Simulation summary

Calculations on the complex formed by substitutional N on the O site and substitutional Si on the In site in bixbyite diindium trioxide (space group Ia-3, No. 206) (charge 0, C1 symmetry, local vibrational mode: the highest of 7 found about its light atoms, shared by the defect's Si and N) with PBEsol at r²SCAN's lattice (remark: its lab check passed, but had no case like this; the structure may be metastable in r2SCAN) yield a wave number within the harmonic approximation of 842 cm⁻¹.